First-principles data

TaIr5 (Cmmm), +1.5% biaxial strain in the (001) plane, other dimensions held
functional: r2SCAN+rVV10+SOC
calculated electronic band gap: 0.00 eV

half-Heusler HfPdSn, pressurized to 0.5 GPa
functional: DFT-HSE06
calculated electronic band gap: 0.60 eV

indium aluminum nitride (InAl$_3$N$_4$) (P3m1), pressurized to 4 GPa
functional: HSE03
calculated electronic band gap: 2.40 eV

InGa$_5$BSb$_7$ (R3m)
functional: DFT-HSE06
calculated electronic band gap: 0.00 eV

intermetallic CrAu$_3$ (Pm-3m), lattice parameters set to CrIr$_3$ values
functional: PBEsol+SOC
calculated electronic band gap: 0.00 eV

strontium gallium oxide (SrGa$_2$O$_4$) (P2$_1$)
functional: DD-r2SCANH
calculated electronic band gap: 6.42 eV
measured: SrGa2O4 (phase not stated): optical gap = 4.7 eV (optical absorption)

Rb2K2BeAsP (R3m), -3% uniaxial strain along [11-20], other dimensions held
functional: WC
calculated electronic band gap: 0.85 eV

intermetallic WRuAl (I4mm)
functional: WC
calculated electronic band gap: 0.00 eV